DFT results

charge-compensated W-doped monoclinic Hf0.5Zr0.5O2 (P21/c) with W on 6.25% of the metal sites and metal vacancies on 3.12% of the metal sites, unstressed, disorder represented by a single Zr15Hf14W2O64 quasirandom cell by HSE06 hybrid DFT => mean static permittivity (at fixed strain) 19.4, lowest principal static permittivity (at fixed strain) 16.0, middle principal static permittivity (at fixed strain) 20.2, highest principal static permittivity (at fixed strain) 21.8